{"formula": "α-cristobalite SiO2(101) with 4.9 single silanols per nm²", "case": "C atom (in C6H19N3OTa; bonded to 3 H and N; one of 6 alike) of the adsorbed product of the step O-Ta(NMe2)4* + H2O → O-Ta(NMe2)3(OH)* + HNMe2 (earlier: Ta(NMe2)5 binds at O-H and loses NMe2 as HNMe2), coverage 0.61 per nm²", "xc": "PBEsol ΔSCF on r2SCAN+rVV10 geometries", "remark": "its lab check passed, but had no case like this; the product may have lower forms", "C 1s XPS binding energy referred to the vacuum level of the surface before adsorption and calibrated to a single measured peak [eV]": 291.23}